RPBE//rev-vdW-DF2 gives adsorbed NH2NH on Ir(111) with preadsorbed F at 7.8 atoms/nm² (1.03 nm² cell) (remark: the same calculation in rev-vdW-DF2 missed its lab check on clean surfaces) a formation energy relative to NH3(g) and H2(g) of 0.27 eV and a weakening of adsorption relative to the clean surface (positive if weaker) of -1.14 eV.
r2SCAN+rVV10//rev-vdW-DF2 gives CHCHCCH2O_ads on ruthenium (10-15) (remark: the same calculation in rev-vdW-DF2 missed its lab check) a formation energy relative to CH4(g), H2O(g) and H2(g) of 3.19 eV.
rev-vdW-DF2 predicts that CC(CF3)O adsorbed on Rh(111) (remark: this method missed its lab check) has a reaction energy of formation from gaseous CH4, H2O, HF and H2 of 5.12 eV.
RPBE//rev-vdW-DF2 gives SiH surface species on a NbSi2(10-12) slab with silicon termination (remark: the same calculation in rev-vdW-DF2 missed its lab check) a formation energy relative to SiH4(g) and H2(g) of -0.47 eV.